Simulation summary

1. BiTa₂Ti [No. 129]: r2SCAN magnetic moment per atom 0.00 μ_B/atom
2. ordered GeSe₀.₅S₀.₅ [No. 174]: HSE06 magnetic moment per atom 0.00 μ_B/atom
3. zinc blende GaN [No. 216]: HSE06+D3 magnetic moment per atom 0.00 μ_B/atom
4. Ca₃In₂N₃ [No. 139]: r2SCAN (remark: the magnetic order is undecided) magnetic moment per atom 0.06 μ_B/atom
5. Ba₂In₂Se₅ [No. 61]: r²SCAN+rVV10 magnetic moment per atom 0.00 μ_B/atom
6. SeSiSr₄Te [No. 24]: r²SCANh magnetic moment per atom 0.00 μ_B/atom
7. Al₄Cd₃Se₁₅Zn₇ [No. 8]: r2SCAN magnetic moment per atom 0.00 μ_B/atom
8. Mn₄O₂₄P₆Sr [No. 148]: r²SCAN+U magnetic moment per atom 0.00 μ_B/atom